| Formula | Space group | Functional | Net magnetic moment [μB per atom] |
|---|---|---|---|
| Cd(OH)Br | P-3m1 | r²SCAN | 0.00 |